{"compound": "amorphous Zn65Hf30Ga5 oxide", "method": "DFT-r2SCAN", "remark": "a learned potential made the glass", "static dielectric constant": 16.8}
{"compound": "a-Hf23.8Al17.3O29.4N29.4", "method": "DFT-r2SCAN", "remark": "a learned potential made the glass", "static dielectric constant": 18.8}
{"compound": "a-Si-Sr-O (cation ratio Si:Sr = 92:8)", "method": "DFT-r2SCAN", "remark": "a learned potential made the glass", "static dielectric constant": 4.56}
{"compound": "amorphous Si63P21Zn9La7 oxide", "method": "DFT-r2SCAN", "remark": "a learned potential made the glass", "static dielectric constant": 5.34}
{"compound": "amorphous indium silicon zinc oxide (In0.65Si0.3Zn0.05O1.625)", "method": "DFT-r2SCAN", "remark": "a learned potential made the glass", "static dielectric constant": 12.5}
{"compound": "amorphous titanium niobium silicon tantalum oxide (Ti0.33Nb0.31Si0.3Ta0.06O2.185)", "method": "DFT-r2SCAN", "remark": "a learned potential made the glass", "static dielectric constant": 13.3}
{"compound": "amorphous Si86Ca14 oxynitride with 31% N", "method": "DFT-r2SCAN", "remark": "a learned potential made the glass", "static dielectric constant": 6.83}
{"compound": "amorphous Zr35La24Y21Hf20 oxide", "method": "DFT-r2SCAN", "remark": "a learned potential made the glass", "static dielectric constant": 25.0}
{"compound": "amorphous tin gallium germanium oxide (Sn0.71Ga0.22Ge0.07O1.89)", "method": "DFT-r2SCAN", "remark": "a learned potential made the glass", "static dielectric constant": 14.2}
{"compound": "amorphous Si46N34C20 at 2.736 g/cm³", "method": "DFT-r2SCAN", "remark": "a learned potential made the glass", "static dielectric constant": 10.0}
{"compound": "amorphous silicon aluminum calcium oxide (Si0.49Al0.29Ca0.22O1.635)", "method": "DFT-r2SCAN", "remark": "a learned potential made the glass", "static dielectric constant": 7.17}
{"compound": "amorphous Y66Zr26Nb8 oxide", "method": "DFT-r2SCAN", "remark": "a learned potential made the glass", "static dielectric constant": 21.7}
{"compound": "amorphous zirconium hafnium lanthanum magnesium oxide (Zr0.36Hf0.26La0.26Mg0.12O1.75)", "method": "DFT-r2SCAN", "remark": "a learned potential made the glass", "static dielectric constant": 22.6}
{"compound": "amorphous Zr41Hf37La22 oxide", "method": "DFT-r2SCAN", "remark": "a learned potential made the glass", "static dielectric constant": 22.1}
{"compound": "a-Ge-Se-Ga-Sb (31 at.% Se, 12 at.% Ga and 11 at.% Sb, balance Ge)", "method": "DFT-r2SCAN", "remark": "a learned potential made the glass", "static dielectric constant": 21.4}
{"compound": "amorphous Si67Na33 oxide", "method": "DFT-r2SCAN", "remark": "a learned potential made the glass", "static dielectric constant": 5.72}
{"compound": "a-(Nb0.53Ta0.47)2O5", "method": "DFT-r2SCAN", "remark": "a learned potential made the glass", "static dielectric constant": 21.8}
{"compound": "amorphous silicon aluminum barium oxide (Si0.59Al0.24Ba0.17O1.71)", "method": "DFT-r2SCAN", "remark": "a learned potential made the glass", "static dielectric constant": 7.03}
{"compound": "a-Si-Ca-P-O (cation ratio Si:Ca:P = 78:13:9)", "method": "DFT-r2SCAN", "remark": "a learned potential made the glass", "static dielectric constant": 5.15}
{"compound": "a-Hf25.7Y12.6O44.4N17.3", "method": "DFT-r2SCAN", "remark": "a learned potential made the glass", "static dielectric constant": 20.8}
{"compound": "amorphous C56Si38N6 at 2.334 g/cm³", "method": "DFT-r2SCAN", "remark": "a learned potential made the glass", "static dielectric constant": 12.1}
{"compound": "a-B24.9Si10.3Y7.7O32.6N24.6", "method": "DFT-r2SCAN", "remark": "a learned potential made the glass", "static dielectric constant": 7.70}
{"compound": "amorphous In42Sn24Al22Zn12 oxide", "method": "DFT-r2SCAN", "remark": "a learned potential made the glass", "static dielectric constant": 13.7}
{"compound": "amorphous Si oxynitride with 39% N", "method": "DFT-r2SCAN", "remark": "a learned potential made the glass", "static dielectric constant": 5.84}